r2SCAN+rVV10 predicts that a single Cu atom adsorbed on Nb(100) (remark: this method missed its lab check on barriers) has a hopping diffusion barrier in the easiest direction of 0.725 eV and a barrier for exchange with a surface atom of 1.012 eV.

rev-vdW-DF2 gives a single Nb_ad on bare, dimerized Si(100) (buckled, p(2×2)) (remark: the same calculation in r2SCAN+rVV10 missed its lab check on barriers; assumes that the spin changes freely along the path) a hopping diffusion barrier in the easiest direction of 1.908 eV.

rev-vdW-DF2 gives an isolated Zr atom adsorbed on bare α-SiO2(0001) terminated by Si–O–Si siloxane bridges (remark: the same calculation in r2SCAN+rVV10 missed its lab check on barriers) a hopping diffusion barrier in the easiest direction of 0.192 eV and a hopping diffusion barrier in the second easiest direction of 0.217 eV.

RPBE predicts that an adsorbed W monomer on compressively strained Mo(110) (3%, biaxial) (remark: not checked against measurements) has a hopping diffusion barrier in the easiest direction of 0.668 eV.

PBEsol gives a single Cr atom adsorbed on Cu(100) (remark: the same calculation in r2SCAN+rVV10 missed its lab check on barriers) a hopping diffusion barrier in the easiest direction of 0.441 eV.

PBEsol gives a single adsorbed Al atom on Al(111) surface-alloyed with Zr to 25% of the top layer (remark: not checked against measurements; the added element's arrangement is assumed) a hopping diffusion barrier in the easiest direction of 0.148 eV.

PBEsol predicts that a single adsorbed silver atom on (111)-oriented platinum strained 1.5% in biaxial tension (remark: not checked against measurements) has a hopping diffusion barrier in the easiest direction of 0.143 eV.

RPBE predicts that a single Cr atom adsorbed on Ir(100) (remark: the same calculation in r2SCAN+rVV10 missed its lab check on barriers; functionals disagree on its spin) has a hopping diffusion barrier in the easiest direction of 0.745 eV.

PBEsol gives a single Co adatom on Ru(0001) with Pb in a quarter of its top layer (remark: not checked against measurements; a lower site may have been missed; the adatom is metastable, as it's lower once it enters or rearranges the surface; a lower route may have been missed; the added element's arrangement is assumed) a hopping diffusion barrier in the easiest direction of 1.020 eV.

rev-vdW-DF2 gives the F adatom on single-layer 1T-PtSe2 (remark: the same calculation in r2SCAN+rVV10 missed its lab check on barriers) a hopping diffusion barrier in the easiest direction of 0.229 eV.

HSE06//r2SCAN+rVV10 gives the N adatom on single-layer 1T-ZrS2 (remark: the same calculation in r2SCAN+rVV10 missed its lab check on barriers; the adatom is metastable, as it's lower once it enters or rearranges the surface; it may sink or react before it hops; may depend on the cell and k-mesh) a hopping diffusion barrier in the easiest direction of 1.414 eV.

rev-vdW-DF2 predicts that a single Fe adatom on bare MgO(100) (remark: the same calculation in r2SCAN+rVV10 missed its lab check on barriers) has a hopping diffusion barrier in the easiest direction of 0.724 eV.

RPBE gives a single adsorbed platinum atom on (110)-oriented tungsten strained 1.5% in biaxial tension (remark: not checked against measurements) a hopping diffusion barrier in the easiest direction of 0.525 eV.

RPBE gives a single Na atom adsorbed on Ni(100) (remark: the same calculation in r2SCAN+rVV10 missed its lab check on barriers) a hopping diffusion barrier in the easiest direction of 0.073 eV.

r2SCAN+rVV10 gives a single W adatom on two layers of pseudomorphic W on Ta(110) (remark: not checked against measurements; the added element's arrangement is assumed) a hopping diffusion barrier in the easiest direction of 1.026 eV.

rev-vdW-DF2 predicts that a single Pt adatom on graphene under 3% of biaxial tension (remark: the same calculation in r2SCAN+rVV10 missed its lab check on barriers) has a hopping diffusion barrier in the easiest direction of 0.160 eV.

HSE06//r2SCAN+rVV10 gives the In adatom on single-layer 1T-SnS2 (remark: the same calculation in r2SCAN+rVV10 missed its lab check on barriers; the program warned about an electronic state; may depend on the cell and k-mesh) a hopping diffusion barrier in the easiest direction of 0.105 eV.

PBEsol gives a single H atom adsorbed on Rh(100) (remark: the same calculation in r2SCAN+rVV10 missed its lab check on barriers) a hopping diffusion barrier in the easiest direction of 0.031 eV.

r2SCAN+rVV10 gives a single Ti adatom on bare TiN(111), ending in Ti (remark: this method missed its lab check on barriers; the slab's magnetism may be an artefact) a hopping diffusion barrier in the easiest direction of 0.097 eV.

r2SCAN+rVV10 predicts that the W adatom on single-layer 1T-PtS2 (remark: this method missed its lab check on barriers; the adatom is metastable, as it's lower once it enters or rearranges the surface; it may sink or react before it hops; the program warned about an electronic state; assumes that the spin changes freely along the path) has a hopping diffusion barrier in the easiest direction of 0.861 eV.

PBEsol predicts that a single Sb atom adsorbed on Hf(0001) (remark: the same calculation in r2SCAN+rVV10 missed its lab check on barriers) has a hopping diffusion barrier in the easiest direction of 0.077 eV.